Computed values

KPtIn3 (space group Pnma, no. 62), (101)-oriented surface by RPBE (remark: on (101), next to Pt) -> RPBE energy of H2 fragments coadsorbed on neighboring sites 0.20 eV
Sc5Rh4Si10 (space group P4/mbm), (110) surface by RPBE (remark: on (110), next to Sc and Si) -> RPBE energy of H2 fragments coadsorbed on neighboring sites -0.46 eV
SrIr4B4 (space group P42/n, no. 86), (100)-oriented surface by RPBE (remark: on (100), next to Ir) -> RPBE energy of H2 fragments coadsorbed on neighboring sites -0.62 eV
Ti2ZnN (space group Cmcm, no. 63), (010)-oriented surface by RPBE (remark: on (010), next to Ti and Zn) -> RPBE energy of H2 fragments coadsorbed on neighboring sites -0.58 eV
CsCl-type LaIn (space group Pm-3m), (110) surface by RPBE (remark: on (110), next to In and La) -> RPBE energy of H2 fragments coadsorbed on neighboring sites -0.62 eV
aluminium diboride (space group P6/mmm, no. 191), (0001)-oriented surface by RPBE (remark: on (0001), next to Al) -> RPBE energy of H2 fragments coadsorbed on neighboring sites -1.03 eV